{"compound": "orthorhombic Hg3CdSTe3", "space_group": "Amm2", "system": "As on the S site (As_S), on 1 of 4 sublattice sites", "method": "DFT-HSE06", "substitution energy [eV]": 1.23}
{"compound": "tetragonal Zr4CN3(110)", "space_group": "P4/mmm", "system": "6.9 Å thick layer", "method": "rVV10", "remark": "doubtful: it includes the strain energy of another functional's geometry", "surface energy γ [J m-2]": 1.67}
{"compound": "tetragonal Ni14FeSi", "space_group": "P4/mmm", "method": "DFT-PBEsol", "density of electronic states g(E) within roughly 0.4 eV on either side of the Fermi level [states/eV per atom]": 1.299, "spin polarisation of the electronic states near the Fermi level [%]": -45.04, "maximum spin magnetic moment on a single atom [μB]": 2.732}
{"compound": "CoPtPdNi", "space_group": "I-4m2", "method": "DFT-HSE06", "calculated bandgap energy [eV]": 0.00}
{"compound": "FeCo2", "space_group": "C2/m", "method": "DFT-PBEsol", "density of electronic states g(E) within roughly 0.2 eV on either side of the Fermi level [states/eV per atom]": 0.918, "spin polarisation of the electronic states near the Fermi level [%]": -66.67, "maximum spin magnetic moment on a single atom [μB]": 2.643}
{"compound": "B2 NiAl", "space_group": "Pm-3m", "system": "Ag substituting for Al, 1 in 16", "method": "DFT-PBEsol", "density of electronic states g(E) within roughly 0.4 eV on either side of the Fermi level [states/eV per atom]": 0.453}
{"compound": "tetragonal Al5In(110)", "space_group": "P4/mmm", "system": "6.3 Å thick layer", "method": "HSE03", "remark": "doubtful", "work function [eV]": 4.45}
{"compound": "tetragonal ZnPt2MgSr", "space_group": "I-4m2", "method": "DFT-r2SCAN", "density of electronic states g(E) within roughly 0.4 eV on either side of the Fermi level [states/eV per atom]": 0.330}
{"compound": "monoclinic Al2PdPt8", "space_group": "C2/m", "method": "DFT-HSE06", "remark": "doubtful: it includes the strain energy of another functional's geometry", "formation energy per atom [eV/atom]": -0.59}
{"compound": "cubic Cd3BeTe4", "space_group": "P-43m", "method": "PET-MAD-S 1.6 (machine-learned potential)", "Hill-averaged shear modulus GH [GPa]": 17.65, "Young's modulus (Voigt–Reuss–Hill average) [GPa]": 46.51, "second-order elastic constant C11 [GPa]": 57.79, "second-order elastic constant C12 [GPa]": 34.75, "second-order elastic constant C44 [GPa]": 23.50, "Poisson's ratio (Voigt–Reuss–Hill average)": 0.317}
{"compound": "AgBi2S3F", "space_group": "P21/m", "system": "(010) surface, 7.9 Å film", "method": "r2SCAN+D4", "calculated bandgap energy [eV]": 1.36}
{"compound": "monoclinic AlSc7N8", "space_group": "P2/m", "system": "neutral Sc-site vacancy (V_Sc) (site 3 of 5), 32-atom supercell, referenced to the pure elements", "method": "r2SCAN+rVV10", "remark": "doubtful: it includes the strain energy of another functional's geometry", "formation energy [eV]": 10.54}